Calculated properties

formula	symmetry	method	result
Y5Ni3	Cmcm	r2SCAN	average volume per atom 23.6 Å³/atom
Mg2CdSe3	P-3m1	HSE06	computed min. direct gap 2.49 eV